- RuH(PF$_3$)$_2$/Ru(0001): RPBE//rev-vdW-DF2 (remark: the same calculation in rev-vdW-DF2 missed its lab check; a bond is so stretched that an adsorbate may be little more than its pieces; a ligand is bound by another atom than usual; some starts fell apart, so it may be short-lived) E$_f$ (vs. Ru(s), HF(g), PH$_3$(g), H$_2$(g)) -2.97 eV
- F on O's site in amorphous In-Zn oxide (In:Zn = 1:2), at an O site originally bonded to Zn at 2.02 Å, In at 2.09 Å, In at 2.13 Å, Zn at 2.22 Å, Fermi level at the conduction band minimum, against ½F2 and ½O2: DD-PBE0 (remark: a learned potential made the glass; not checked against measurements; one site in one model; may include the glass's own relaxation) defect formation energy, q = +1 -0.41 eV
- one Cl atom replacing one O atom in a-InGaZnO$_4$ at a reduced density of 5.24 g/cm³, O site originally coordinated by Ga (1.82 Å) and two In (2.15, 2.19 Å), E$_F$ at the CBM, referenced to ½Cl$_2$ and ½O$_2$: DD-PBE0 (remark: a learned potential made the glass; not checked against measurements; one site in one model) defect formation energy, q = +1 1.91 eV
- single F-for-O substitution in an amorphous oxide with cation composition In:Ga:Zn = 2:3:1, O site originally coordinated by Ga (1.83 Å) and two In (2.01, 2.33 Å), E$_F$ at the CBM, referenced to ½F$_2$ and ½O$_2$: HISS (remark: a learned potential made the glass; not checked against measurements; one site in one model; the ion has left its site, so it's more like an interstitial near a neutral vacancy) defect formation energy, q = -1 -0.81 eV
- SiH$_3$SiH$_2$ on Mo(110) with 8.0 preadsorbed O atoms per nm², surface cell area 1.12 nm²: r²SCAN+rVV10//rev-vdW-DF2 (remark: the same calculation in rev-vdW-DF2 missed its lab check on clean surfaces; the layer rearranges into a higher form than its reference, and a lower one may exist; an adsorbate has partly split) energy of formation from SiH$_4$(g) and H$_2$(g) -2.34 eV, change in adsorbate binding energy from the clean surface (positive = weakened, negative = strengthened) 0.14 eV
- Co/Si-terminated CoSi$_2$(110) with adsorbed cyclo-CH(SiCl)CHCHCHCH: rev-vdW-DF2 (remark: this method missed its lab check) formation energy ΔE$_f$ with respect to gaseous HCl, SiH$_4$, CH$_4$ and H$_2$ 3.48 eV
- TiNI on N/Ti-terminated TiN(100): rev-vdW-DF2 (remark: this method missed its lab check) E$_f$ (vs. Ti(s), HI(g), NH$_3$(g), H$_2$(g)) -1.75 eV
- CN on Hf/N-terminated HfN(100): optB88-vdW//rev-vdW-DF2 (remark: the same calculation in rev-vdW-DF2 missed its lab check; the program warned about an electronic state) E$_{form}$ (ref. CH$_4$(g), NH$_3$(g), H$_2$(g)) 1.12 eV
- O vacancy in amorphous Ga–Zn–O with a cation ratio Ga:Zn of 1:5, mean over 11 sites with 4 Zn around the O site, Fermi level at the conduction band minimum, against ½O2: HSE (remark: a learned potential made the glass; not checked against measurements) defect formation energy, q = +2 4.12 eV
- O_i in a-In-Ga-Zn-O (In:Ga:Zn = 2:1:2), at a site where it rests at charge 0 as a peroxide ion, with O bonded to Ga at 1.93 Å, In at 2.32 Å, In at 2.50 Å, and O bonded to Ga at 1.99 Å, Zn at 2.05 Å, Fermi level at the conduction band minimum, against ½O2: DD-PBE0 (remark: a learned potential made the glass; not checked against measurements, and a related check on crystals missed; a single hole may be bound too weakly; one site in one model; includes a lasting rearrangement of the glass) defect formation energy, q = -1 0.31 eV
- interstitially incorporated N$_2$ molecule in amorphous indium-gallium oxide (In:Ga molar ratio of 1:2), cavity-adjacent position occupied in the 0 charge state by molecular N$_2$, with a 2.62 Å In–N bond and the second N uncoordinated by metal, ε$_F$ at the CBM, chemical potential taken from N$_2$ gas: HSE06 (relaxed in HSE06) (remark: a learned potential made the glass; not checked against measurements; without dispersion; one site in one model) defect formation energy, q = 0 2.11 eV
- Ti(N(CH3)2)2 adsorbed on Si-terminated C54-TiSi2(111): r²SCAN+rVV10//rev-vdW-DF2 (remark: the same calculation in rev-vdW-DF2 missed its lab check) E$_f$ (vs. Ti(s), CH$_4$(g), NH$_3$(g), H$_2$(g)) 1.65 eV